S1 Se1 Sn2 Te2 (P2/m) / PBE+D3(BJ) / average distance d_avg from Se to the 3 nearest atoms 2.761 Å / average distance d_avg from Te to the 3 nearest atoms 2.927 Å
S2 Sb4 Se1 Te3 (P1) / PBE+D3(BJ) / average distance d_avg from Se to the 3 nearest atoms 2.827 Å
ordered SnS1.25Se0.75 (Pm) / PBE+D3(BJ) / average distance d_avg from Se to the 3 nearest atoms 2.701 Å